Crystal  Space group  Method  Volume per atom [Å3/atom]
K2MgSnTe4  I-42m  SOGGA  32.3